First-principles data

When AuS2I (#20) is calculated with rVV10, the formation energy is -0.2 eV/atom.
When Pt3TeS3Se2 (Cm) is calculated with r2SCAN-L (remark: doubtful: it includes the strain energy of another functional's geometry), the formation energy is -0.4 eV/atom.
We ran r2SCAN+SOC on MgTa3C (#221) (remark: doubtful: it includes the strain energy of another functional's geometry) and found that its formation energy is 0.0 eV/atom.
When HfZrTiSe5S (#8) is calculated with r2SCAN+D3(BJ), the formation energy is -1.5 eV/atom.
We ran r2SCAN+SOC on NbIrPb (#216) and found that its formation energy is -0.3 eV/atom.
When In4O4I3Br (#8) is calculated with DFT (LDA) (remark: doubtful: it includes the strain energy of another functional's geometry), the formation energy is -1.4 eV/atom.
When Zr7In (Fm-3m) is calculated with DFT-HSE06 (remark: doubtful: it includes the strain energy of another functional's geometry), the formation energy is 0.0 eV/atom.
When CaBeGe (F-43m) is calculated with DFT-r2SCAN, the formation energy is -0.1 eV/atom.
We ran r2SCAN+D3(BJ)-ATM on barium metatantalate (BaTa2O6) (#12) and found that its formation energy is -3.2 eV/atom.
We ran rVV10 on HfZrPt2S6Se2 (#8) and found that its formation energy is -1.0 eV/atom.
We ran DFT (LDA) on PbZnSe2 (#160) and found that its formation energy is -0.5 eV/atom.
We ran r2SCAN+D3(BJ) on HfZr2Se5S (#8) and found that its formation energy is -1.6 eV/atom.
When Ga3B2As5 (#160) is calculated with DFT (LDA), the formation energy is 0.0 eV/atom.
When Y2CuZnP2O2 (#115) is calculated with DFT-PBEsol, the formation energy is -1.9 eV/atom.
When HfZnNi (#107) is calculated with r2SCAN+rVV10, the formation energy is -0.3 eV/atom.
We ran rev-vdW-DF2 on Rb2Na2Mg3ZnAs4 (Fmm2) (remark: doubtful: it includes the strain energy of another functional's geometry) and found that its formation energy is -0.6 eV/atom.
We ran PET-OMat-S (machine-learned potential) on BaRh2Sb2 (#139) and found that its formation energy is -0.7 eV/atom.
We ran DFT-PBEsol on TiPtCuZn (#119) and found that its formation energy is -0.5 eV/atom.
We ran DFT-r2SCAN on AuCuSi (#216) and found that its formation energy is 0.0 eV/atom.
We ran DFT (LDA) on V3Si2 (#127) and found that its formation energy is -0.5 eV/atom.
We ran DFT-HSE06 on Al2B5N6P (R3m) and found that its formation energy is -0.8 eV/atom.
We ran DFT (LDA) on Y4ScAlN6 (#12) (remark: doubtful: it includes the strain energy of another functional's geometry) and found that its formation energy is -1.9 eV/atom.
We ran MACE-MPA-0 (machine-learned potential) on PdNiSi2 (Pmn21) and found that its formation energy is -0.5 eV/atom.
When WRh (#123) is calculated with DFT (LDA), the formation energy is -0.2 eV/atom.